Computed values

2H-NbSe2 in P63/mmc, iodine substituting for selenium, on 1 of 16 sublattice sites by MACE-MPA-0 (machine-learned potential) (remark: doubtful: it includes the strain energy of another functional's geometry) => energy of substitution 0.28 eV
hafnium molybdenum arsenide (HfMoAs) in P31m, germanium substituting for arsenic (9-fold site), on 1 of 9 sublattice sites by DFT-PBEsol => energy of substitution 0.58 eV
Mg5Al9 in R-3m, Si substituting for Al (site 1 of 3), 1 in 36 by MACE-MPA-0 (machine-learned potential) => energy of substitution 0.27 eV
cubic Laves phase TiCr2, gallium substituting for titanium, on 1 of 8 sublattice sites by r2SCAN-L (remark: doubtful: it includes the strain energy of another functional's geometry) => energy of substitution 0.62 eV